1. TiRuV₂O₆ in R3, No. 146: PBE (remark: doubtful: the cell and its end members may not have kept one structure) energy relative to the composition-weighted average of TiVO₃ and RuVO₃ in their R3c forms -0.269 meV/atom